Calculated properties

We ran DFT (r2SCAN) on Si2Ge3C (Imm2) (-0.5% biaxial strain in the (001) plane) and found that its length of lattice vector a is 3.663 angstrom, its unit-cell edge length b is 11.06 angstrom, its lattice constant c is 5.259 angstrom, its D_calc is 4.459 g cm⁻³, its average nearest-neighbour interatomic distance is 2.137 angstrom and its shortest bond length from Ge to its first coordination sphere is 1.997 angstrom.

When MoWS2Se2 (Cm) is calculated with r2SCAN+rVV10, the formation energy is -0.86 eV/atom.

When Fe1 Mn2 Ni1 (Pmm2, #25) (at p = 4 GPa) is calculated with DFT (r2SCAN), the lowest ω_opt(Γ) (< 0 if imaginary) is 148.8 cm^-1.

We ran DFT (PBEsol) on Cu1 Ru1 Sc1 Zr1 (F-43m, #216) (lattice parameters set to ScZrRuIr values) and found that its theoretical E_gap is 0.00 eV.

We ran WC on Cd1 Cu2 S2 Sn1 Te2 (Fmm2, #42) (remark: doubtful: it includes the strain energy of another functional's geometry) and found that its formation energy is -0.26 eV/atom.

When O2 Se1 (Fdd2, #43) is calculated with hybrid DFT (HSE06) (remark: doubtful: two programs disagree under PBEsol), the length of lattice vector a is 8.032 angstrom and the lattice constant c is 4.354 angstrom.

When MgTe (R3m) (at 0.5 GPa) is calculated with PET-OMat-S (machine-learned potential), the mean κ_lat (T = 300 K) is 9.163 W/m-K, the κph(300 K) perpendicular to the c axis is 9.208 W/m-K, the lattice contribution to the c-axis thermal conductivity at 300 K is 9.074 W/m-K and the mean phonon thermal conductivity κph at 300 K, excluding phonon-isotope scattering is 9.442 W/m-K.

We ran DFT (r2SCAN) on Y4Ga2Al (R-3m) (remark: doubtful) and found that its intrinsic resistivity at 300 K is 218.2 μΩ·cm.

When Zr3V2CN4 (P3m1) is calculated with PET-OMat-S (machine-learned potential), the formation energy is -1.00 eV/atom.

When Ti4N (Pm-3m) is calculated with LDA (VWN), the density of states within about 0.2 eV of the Fermi energy is 0.980 states/eV per atom.

When Ag4 Au1 Sn1 (Pm, #6) is calculated with hybrid DFT (HSE06), the theoretical E_gap is 0.00 eV.

When Cs2NaInBr5Cl (I4mm) is calculated with DFT-LDA, the electron effective mass m* is 0.29 m_0.

We ran optB88-vdW on C1 Cr1 (Fm-3m, #225) (+1.6% biaxial strain parallel to (110)) and found that its atomic volume is 8.9 Å3/atom.

When MnCoAl (P4/nmm) is calculated with hybrid DFT (HSE06) (remark: doubtful), the lowest ω_opt(Γ) (< 0 if imaginary) is 116.4 cm^-1.

We ran WC on Al4 Li1 Y1 (P-3m1, #164) (remark: doubtful: it includes the strain energy of another functional's geometry) and found that its formation energy is -0.30 eV/atom.

When S2 Sc2 Se1 (Immm, #71) is calculated with DFT (PBEsol), the formation energy is -1.89 eV/atom.